Calculated properties

amorphous InGaZnO4 generated with a cooling rate of 270 K/ps, 12 non-hydroxyl O atoms (those within 4 Å of the defect) at interstitial H (charge +1; as a hydroxyl; nearest metals Zn at 2.3 Å, In at 2.6 Å, Ga at 2.6 Å, Zn at 2.7 Å and In at 3.0 Å) by DFT-r2SCAN (remark: not checked against measurements; a learned potential made the glass; without the cell's charged background, about 0.2 eV higher per unit of positive charge) => mean O 1s binding energy shift in the initial-state approximation, relative to the same atoms without the defect -0.02 eV